Simulation summary

1. O-precovered W(110) (θ = 0.5 ML, threefold hollows, 2×1 structure), reaction Hf(NMe2)4 → C8H23HfN4* + H* (by C-H scission, on the surface's metal atoms; Hf(NMe2)4 = tetrakis(dimethylamido)hafnium) at a full inhibitor layer of butanethiol (bound by BuSH → C4H9S* + ½ H2; 5.3 per nm²), less one molecule per cell,, lateral cell area 1.70 nm², under 10 Pa of gas: transition-state theory on rev-vdW-DF2//r2SCAN+rVV10 (remark: not checked against measurements; a product has no bond to the surface, and might desorb; assumes that the H is carried off; the reference layer relaxed to a lower form; with estimated vibrations) log10 of net reaction events per site per second at 150 °C, disregarding competing reactions -27.4, log10 of net reaction events per site per second at 250 °C, disregarding competing reactions -23.5, log10 of net reaction events per site per second at 350 °C, disregarding competing reactions -20.9
2. bare TiN(100), reaction Ru(tmm)(CO)3 → Ru(tmm)(CO)2* + CO* (Ru(tmm)(CO)3 = tricarbonyl(trimethylenemethane)ruthenium) at a full inhibitor layer of iodoethane (bound by EtI → C2H5* + I*; 1.7 per nm²), 1.78 nm² cell, gas at 10 Pa: transition-state theory on optB88-vdW//r2SCAN+rVV10 (remark: not checked against measurements; an unconfirmed saddle; with estimated vibrations) base-10 logarithm of the reverse rate coefficient in s⁻¹ at 250 °C 0.6